Simulation summary

| formula | symmetry | case | functional | surface energy γ [J m⁻²] | experiment |
|---|---|---|---|---|---|
| silica | Cmc2_1 | (010) slab | r²SCAN+rVV10 | 1.7 | SiO2 (phase not stated): mean surface energy = 0.287 J/m² (surface free energy in vacuo) |